{"compound": "Na2CdBr2Cl2", "space_group": "Cmmm", "method": "SCAN+rVV10", "average electron effective mass [m₀]": 0.37}
{"compound": "monoclinic KO3Tc", "space_group": "P21/m", "method": "HSE06", "average electron effective mass [m₀]": 1.86}
{"compound": "Ba3SrNi2H8", "space_group": "Amm2", "method": "vdW-DF3-opt2", "average electron effective mass [m₀]": 0.63}
{"compound": "rhombohedral Al2Ga3P4Sb", "space_group": "R3m", "method": "r2SCAN", "remark": "doubtful", "average electron effective mass [m₀]": 0.21}